Calculated properties

Formula & Space group & System & Method & Remark & Result \\
\hline
α-cristobalite SiO2(101) with 4.9 single silanols per nm² & - & band of the bend of OH bonded to Hf (the higher in wavenumber of 2 such; one mode per cell) at the reacting site before the step O-HfCl(OH)2* + H2O → O-Hf(OH)3* + HCl (earlier: HfCl4 binds at O-H and loses Cl as HCl, then H2O replaces the grafted group's Cl with OH, releasing HCl (twice)), 1.6 nm² cell & DFT-PBEsol & not checked against measurements; less sure, as it couples to atoms that were held & per-cell infrared absorption intensity for light polarized normal to the surface 3.4 km/mol \\
abstraction reaction B(CH$_{3}$)$_{3}$ + NH$_{2}$ → B(CH$_{2}$)(CH$_{3}$)$_{2}$ + NH$_{3}$ in the gas phase & - & - & transition-state theory with Eckart tunneling on ωB97M-V//ωB97X-D3(BJ) & - & log₁₀ of the rate coefficient in cm³ molecule⁻¹ s⁻¹ at 100 °C in the high-pressure limit -15.9; log₁₀ of the rate coefficient in cm³ molecule⁻¹ s⁻¹ at 200 °C in the high-pressure limit -15.3; log₁₀ of the rate coefficient in cm³ molecule⁻¹ s⁻¹ at 300 °C in the high-pressure limit -14.9; log₁₀ of the rate coefficient in cm³ molecule⁻¹ s⁻¹ at 400 °C in the high-pressure limit -14.5 \\
amorphous 10:1:1 indium-gallium-zinc oxide & - & In atom (bonded to 5 O; 3.95 Å from the defect) at an O vacancy (charge 0; the missing O was bonded to 2 In and 1 Ga; nearest metals In at 1.7 Å, Ga at 1.8 Å, In at 2.6 Å, Zn at 3.7 Å and Ga at 3.8 Å) & DFT-r2SCAN & such values missed their lab check, which had only other elements; a learned potential made the glass & C_Q (e²qQ/h) of ¹¹⁵In -187 MHz; EFG tensor asymmetry 0.84 \\
2H-MoS$_{2}$ & P6$_{3}$/mmc & substitutional fluorine impurity at the sulfur site next to a substitutional phosphorus impurity at the sulfur site, 2H stacking, cell parameters taken from experiment, defect charge 0 & DFT-r2SCAN & - & Bader charge of one S atom 5.6 Å from the defect center -0.61 e \\
H in-diffusion at Si/Ti-terminated Ti$_{5}$Si$_{3}$(0001) & - & H at 2.1 at./nm², from its strongest binding site up to 2.15 Å under the surface to its strongest 2.15 to 4.3 Å under it, uncorrected for tunneling & rev-vdW-DF2 + harmonic transition-state theory & not checked against measurements & rate constant at 200 °C expressed as log₁₀(k/s⁻¹) 8.3; rate constant at 300 °C expressed as log₁₀(k/s⁻¹) 9.1; rate constant at 400 °C expressed as log₁₀(k/s⁻¹) 9.7 \\
Al$_{0.75}$Sc$_{0.25}$N:Ca,Hf (8.33 and 8.33 cat%, respectively), layered hexagonal structure with the layers fixed flat & - & zero pressure, one Al$_{28}$Sc$_{12}$Hf$_{4}$Ca$_{4}$N$_{48}$ SQS & DFT (LDA) & not checked against measurements & total energy relative to the wurtzite structure 35.0 meV per formula unit \\
TiO$_{2}$ & I4$_{1}$/amd & anatase structure, shear on the (001) plane along [010], all other stress components relaxed & DFT-r2SCAN & - & small-strain shear modulus 51 GPa \\
amorphous phase of La$_{2}$Si$_{2}$O$_{7}$ & - & one N2 molecule, at one cell's bottleneck, in a ring of 2 La, 3 Si and 5 O atoms, centred 0.7 Å from the nearest atom of the undisturbed glass, closest contact N to O 2.47 Å & transition-state theory on r2SCAN+rVV10 & not checked against measurements; a learned potential made the glass; bonds of the glass change; uncertain by an order of magnitude or more; a real film may be far more permeable & common logarithm of that cell's permeation coefficient in mol/(m s Pa) for a dilute gas at 25 °C -56.5; common logarithm of that cell's permeation coefficient in mol/(m s Pa) for a dilute gas at 200 °C -41.3; common logarithm of that cell's permeation coefficient in mol/(m s Pa) for a dilute gas at 400 °C -33.6; common logarithm of that cell's permeation coefficient in mol/(m s Pa) for a dilute gas at 900 °C -25.7 \\
O vacancy near the o-HfO$_{2}$(100)/a-SiO$_{2}$ interface & - & offset 0.3 Å from interface no. 1 toward the interior of the orthorhombic HfO$_{2}$ & TASK & one site in one model; a metastable level in HSE06; includes a wider rearrangement of the stack; the same calculation in HSE06 missed its lab check & ε(+2/+1) − E$_{VBM}$ (orthorhombic HfO$_{2}$) 4.94 eV; ε(+1/0) − E$_{VBM}$ (orthorhombic HfO$_{2}$) 2.38 eV \\
thermal ALD of CoSi2 on Co/Si-terminated CoSi2(110) from Co(acac)2, then Si2H6 & - & doses: 10 Pa for 2 s then 100 Pa for 10 s, with 5 s purges, acac: acetylacetonate & a mean-field microkinetic model on r2SCAN+rVV10//rev-vdW-DF2 (worse than guessing on published processes) & this model missed its lab check; the model has no sink for the precursor's carbon, so any that stays limits growth; the precursor may be bound too weakly, as this method favours another spin; no growth of CoSi2, with solid SiC favoured; that may be false, as this functional puts deposition too far uphill & net Co GPC at 100 °C 0.00 atoms/nm²; net Si GPC at 100 °C 0.00 atoms/nm² \\
NbP & I4$_{1}$md & freestanding (100) thin film (t = 1.84 nm), 11-atomic-layer film with current flowing along [010] at 300 K & RPBE on rescaled r2SCAN geometries & not checked against measurements; functionals differ widely on its moments; very sensitive to the Fermi level; another spin state competes & ballistic conductance per unit width G/W 4.15 G₀/nm; ballistic Landauer conductance per cross-sectional area G/A 0.174 ×10¹⁵ S/m²; ratio of ballistic conductance per cross-sectional area to that of the bulk 2.80; relative conductivity σ/σ$_{bulk}$ (constant-τ approximation, same τ for both) 1.47 \\
WC & P-6m2 & P migration by the interstitial mechanism, at rest P takes a site of C and pushes that atom out, in the fastest direction, within the (001) plane & r2SCAN + harmonic transition-state theory & not checked against measurements; the small cell strains the interstitial, raising its energy; the small cell strains the saddle, raising its energy; the barrier within one plane is at rougher settings; one saddle of the network is mostly a move of host atoms, with an assumed prefactor; one hop wasn't confirmed by a DFT saddle, so a barrier may be higher; most of the impurity would be trapped at vacancies, so a measured diffusivity would be lower & log10 of the diffusion coefficient in m²/s at 100 °C -37.8; log10 of the diffusion coefficient in m²/s at 400 °C -24.1; log10 of the diffusion coefficient in m²/s at 800 °C -17.8; Arrhenius activation energy E$_{a}$ of diffusion at 400 °C 2.27 eV; common logarithm of the diffusion frequency factor D₀ in m²/s at 400 °C -7.1 \\
a free-standing (011) film of 8 cation layers cut from polar orthorhombic (Pca21) Hf0.5Zr0.5O2 & - & polar axis c, Hf and Zr in alternate planes, bare & r2SCAN+rVV10 & not checked against measurements; it may have no barrier to the lower form; only metastable & cation sublattice layer spacing L7–L8 (L1 at the positive face of the polarization P) 1.448 Å \\
baddeleyite-type HfO$_{2}$ & - & substitutional carbon impurity at the oxygen site next to a substitutional tungsten impurity at the hafnium site, charge +1, spin 1/2, on the O site with 4 Hf at a mean 2.20 Å, about C1 symmetry, nucleus: W with 6 O at 1.89 to 2.25 Å and 1 C at 1.91 Å, part of the defect, 1.91 Å from the atom with the most spin & DD-PBE0 on HSE06 geometries & transition-metal guests' couplings missed their lab check; this charge is never the stable one; the PAW potential made test molecules' isotropic parts too large; the isotropic part lacks core polarization & ¹⁸³W isotropic hyperfine coupling constant -20.7 MHz \\
vapor-phase ligand metathesis of IrCl(CO)$_{3}$ with Al(C$_{2}$H$_{5}$)$_{3}$ giving Ir(C$_{2}$H$_{5}$)(CO)$_{3}$ and Al(C$_{2}$H$_{5}$)$_{2}$Cl & - & - & transition-state theory with Eckart tunneling on ωB97M-V//ωB97X-D3(BJ) & not checked against measurements; overstated, as the saddle lies below the reactants & log10(k$_{∞}$/k$_{coll}$) at 100 °C -1.7; log10(k$_{∞}$/k$_{coll}$) at 200 °C -2.9; log10(k$_{∞}$/k$_{coll}$) at 300 °C -3.6; log10(k$_{∞}$/k$_{coll}$) at 400 °C -4.1 \\
alpha-Al$_{2}$O$_{3}$ & - & substitutional silicon impurity at the aluminum site next to a substitutional zirconium impurity at the aluminum site, charge -2, atom: Si with 3 O at 1.93 Å and 1 Al at 2.37 Å, part of the defect & PBEsol ΔSCF on r2SCAN geometries & such values missed their lab check; the frozen core may make Si's shifts 10 to 20% too large & Si 2p core-level shift with respect to Si_Al in the +1 charge state -5.42 eV \\